Computed values

Formula, Symmetry, Functional, Remark, Result
Ba2HfS2Se2, I4/mmm, DFT-PBEsol, -, shear modulus (Hill average) 30.49 GPa; Young's modulus (Hill average) 78.09 GPa; elastic constant C11 132.1 GPa; elastic constant C12 30.50 GPa; elastic constant C13 26.33 GPa
InAl2P2Sb, Imm2, DFT-PBEsol, -, shear modulus (Hill average) 34.28 GPa; Young's modulus (Hill average) 87.99 GPa; Poisson's ratio (Hill average) 0.283; Vickers hardness (empirical estimate) 5.176 GPa; longitudinal speed of sound in a polycrystal 5.336 km/s
W3RhAl4, Cmmm, PET-OMat-S (machine-learned potential), -, shear modulus (Hill average) 70.53 GPa; Young's modulus (Hill average) 186.9 GPa; Poisson's ratio (Hill average) 0.325; longitudinal speed of sound in a polycrystal 5.100 km/s; transverse speed of sound in a polycrystal 2.595 km/s; elastic Debye temperature 350.2 K
TiPt4, I4/m, EAM (force field), -, shear modulus (Hill average) 50.12 GPa; Young's modulus (Hill average) 140.5 GPa; elastic constant C11 293.7 GPa; elastic constant C12 203.8 GPa; elastic constant C13 214.4 GPa; elastic constant C33 279.4 GPa
ordered InP0.4Sb0.6, Imm2, DFT-PBEsol, -, shear modulus (Hill average) 24.23 GPa; Young's modulus (Hill average) 62.60 GPa; Poisson's ratio (Hill average) 0.292; Vickers hardness (empirical estimate) 3.659 GPa; longitudinal speed of sound in a polycrystal 3.894 km/s; transverse speed of sound in a polycrystal 2.111 km/s
TiNb2RuN4, P-3m1, SevenNet-0 (machine-learned potential), -, shear modulus (Hill average) 94.82 GPa; Young's modulus (Hill average) 254.3 GPa; elastic constant C11 420.3 GPa; elastic constant C12 193.5 GPa; elastic constant C13 201.8 GPa; elastic constant C33 363.3 GPa
NiNb2O6, C2/m, DFT (r2SCAN), -, shear modulus (Hill average) 49.84 GPa; Young's modulus (Hill average) 131.6 GPa; largest spin moment on one atom 1.693 μB; Poisson's ratio (Hill average) 0.320; longitudinal speed of sound in a polycrystal 6.015 km/s; transverse speed of sound in a polycrystal 3.094 km/s
MgSeO4, I-4, MACE-MPA-0+D3(BJ) (machine-learned potential), -, shear modulus (Hill average) 3.52 GPa; Young's modulus (Hill average) 9.45 GPa; elastic constant C11 24.50 GPa; elastic constant C12 0.70 GPa; elastic constant C13 7.84 GPa; elastic constant C33 11.03 GPa
NbZnCu4, F-43m, PET-OMat-S (machine-learned potential), -, shear modulus (Hill average) 46.98 GPa; Young's modulus (Hill average) 126.6 GPa; elastic constant C11 175.8 GPa; elastic constant C12 119.1 GPa; elastic constant C44 65.88 GPa; Poisson's ratio (Hill average) 0.347
CuCo3Pt2, P2/m, EAM (force field), -, shear modulus (Hill average) 54.61 GPa; Young's modulus (Hill average) 149.6 GPa; Poisson's ratio (Hill average) 0.370; longitudinal speed of sound in a polycrystal 4.306 km/s; transverse speed of sound in a polycrystal 1.957 km/s; elastic Debye temperature 285.0 K
BaCaPd, P21/m, PET-OMat-S (machine-learned potential), -, shear modulus (Hill average) 9.39 GPa; Young's modulus (Hill average) 24.20 GPa; Poisson's ratio (Hill average) 0.289; longitudinal speed of sound in a polycrystal 2.775 km/s; transverse speed of sound in a polycrystal 1.512 km/s; elastic Debye temperature 149.0 K
RuIrNi2Al4, Pmm2, MACE-MPA-0 (machine-learned potential), doubtful: the cell is unstable against strain in DFT, shear modulus (Hill average) 88.63 GPa; Young's modulus (Hill average) 230.6 GPa; Poisson's ratio (Hill average) 0.301; longitudinal speed of sound in a polycrystal 6.103 km/s; transverse speed of sound in a polycrystal 3.257 km/s; elastic Debye temperature 462.1 K
Rb3LuBr4Cl2, P-1, DFT-PBEsol, -, shear modulus (Hill average) 5.37 GPa; Young's modulus (Hill average) 14.19 GPa; highest zone-centre vibration of the computed cell 247.7 cm⁻¹; energy of mixing from Rb3LuCl6 and Rb3LuBr6 in the R-3 structure -6.595 meV/atom; Poisson's ratio (Hill average) 0.322; longitudinal speed of sound in a polycrystal 2.345 km/s
InGaAl4N3P3, Cm, DFT-PBEsol, -, shear modulus (Hill average) 58.25 GPa; Young's modulus (Hill average) 150.0 GPa; highest zone-centre vibration of the computed cell 693.0 cm⁻¹; energy of mixing from Ga2Al4N3P3 and In2Al4N3P3 in the Cm structure -2.198 meV/atom; Poisson's ratio (Hill average) 0.288; Vickers hardness (empirical estimate) 8.796 GPa
ScInAl2N4, P2/m, MACE-MPA-0 (machine-learned potential), -, shear modulus (Hill average) 127.6 GPa; Young's modulus (Hill average) 318.7 GPa; Poisson's ratio (Hill average) 0.249; longitudinal speed of sound in a polycrystal 8.405 km/s; transverse speed of sound in a polycrystal 4.858 km/s; elastic Debye temperature 736.5 K
Sr4Zn2SbAsBi2, Cm, DFT-PBEsol, -, shear modulus (Hill average) 22.11 GPa; Young's modulus (Hill average) 54.09 GPa; highest zone-centre vibration of the computed cell 213.2 cm⁻¹; Poisson's ratio (Hill average) 0.223; longitudinal speed of sound in a polycrystal 3.260 km/s; transverse speed of sound in a polycrystal 1.946 km/s
NiCuAg3, Cm, EAM (force field), -, shear modulus (Hill average) 32.80 GPa; Young's modulus (Hill average) 89.98 GPa; highest zone-centre vibration of the computed cell 188.2 cm⁻¹; energy of mixing from NiCu4 and NiAg4 in the I4/m structure 31.76 meV/atom; Poisson's ratio (Hill average) 0.372; longitudinal speed of sound in a polycrystal 4.068 km/s
BaMgZn2Ga2, P-3m1, PET-OMat-S (machine-learned potential), -, shear modulus (Hill average) 16.05 GPa; Young's modulus (Hill average) 42.53 GPa; elastic constant C11 75.00 GPa; elastic constant C12 25.92 GPa; elastic constant C13 26.39 GPa; elastic constant C33 59.44 GPa
MnFeCo2Ni8, Fmm2, MACE-MPA-0 (machine-learned potential), -, shear modulus (Hill average) 98.21 GPa; Young's modulus (Hill average) 252.1 GPa; highest zone-centre vibration of the computed cell 281.0 cm⁻¹; energy of mixing from FeCoNi4 and MnCoNi4 in the Pmm2 structure -1.921 meV/atom; Poisson's ratio (Hill average) 0.283; longitudinal speed of sound in a polycrystal 6.130 km/s
Mg6CuGa2, P-62m, PET-OMat-S (machine-learned potential), -, shear modulus (Hill average) 26.69 GPa; Young's modulus (Hill average) 67.88 GPa; elastic constant C11 94.14 GPa; elastic constant C12 33.18 GPa; elastic constant C13 30.40 GPa; elastic constant C33 73.48 GPa
CaScTeSe, R3m, PET-OMat-S (machine-learned potential), -, shear modulus (Hill average) 31.78 GPa; Young's modulus (Hill average) 79.56 GPa; elastic constant C11 92.32 GPa; elastic constant C12 26.85 GPa; elastic constant C13 39.34 GPa; elastic constant C33 85.39 GPa
ordered Hg0.75Zn0.25S, R3m, Stillinger-Weber (force field), -, shear modulus (Hill average) 26.66 GPa; Young's modulus (Hill average) 71.86 GPa; elastic constant C11 118.2 GPa; elastic constant C12 59.72 GPa; elastic constant C13 57.45 GPa; elastic constant C33 122.3 GPa
VW2C2, Immm, SevenNet-l3i5 (machine-learned potential), -, shear modulus (Hill average) 73.98 GPa; Young's modulus (Hill average) 203.2 GPa; Poisson's ratio (Hill average) 0.373; longitudinal speed of sound in a polycrystal 5.294 km/s; transverse speed of sound in a polycrystal 2.382 km/s; elastic Debye temperature 356.7 K
YSc2In2N5, I4/mmm, SevenNet-0 (machine-learned potential), -, shear modulus (Hill average) 90.12 GPa; Young's modulus (Hill average) 231.3 GPa; elastic constant C11 302.9 GPa; elastic constant C12 103.9 GPa; elastic constant C13 123.0 GPa; elastic constant C33 293.2 GPa